First-principles data

Q: What does HSE06+D3(BJ) give for a sheet of TaTi2Sn2Se10 (C2/m) (1 layer) (remark: doubtful: it includes the strain energy of another functional's geometry)?
A: The formation energy per atom is -0.65 eV per atom.

Q: What does DFT (PBEsol) give for antimony at the lead position in trigonal Pb2GaLiO6 (No. 162) (substitution level 1/6)?
A: The average nearest-neighbor distance at the 6-coordinate dopant site is 2.000 Å and the relative change in volume per atom is 4.033 %.

Q: What does DFT (r2SCAN) give for bismuth at the selenium position (site 4 of 5) in a sheet of Ga6Se5S (substitution level 1/15)?
A: The theoretical largest gap near EF is 2.041 eV and the theoretical E_LUMO − E_HOMO is 0.000 eV.

Q: What does hybrid DFT (HSE06) give for germanium at the silicon position (site 3 of 4) in monoclinic RhIr3Si4 (No. 6) (substitution level 1/16)?
A: The average DOS within approximately ±0.4 eV of the Fermi level is 0.189 states/eV per atom.

Q: What does DFT (r2SCAN) give for monoclinic Ge5Si (110) (No. 12) (7.6 Å layer with hydrogen surface passivation)?
A: The γ (relative to bulk and molecular H2) is 0.374 J/m^2.

Q: What does DFT (LDA) give for tetragonal Ni2Cr (No. 139)?
A: The average volume per atom is 10.2 Å³/atom.

Task: estimate the WC result for carbon at the nitrogen position (next to 4 In) in triclinic AlIn2NP2 (No. 1) (substitution level 1/4) (remark: doubtful: it includes the strain energy of another functional's geometry).
Answer: energy of substitution 2.53 eV

Q: What does DFT (LDA) give for rhombohedral YLaPS (11-20) (No. 160) (d_slab = 10.1 Å)?
A: The theoretical band gap Eg is 0.00 eV.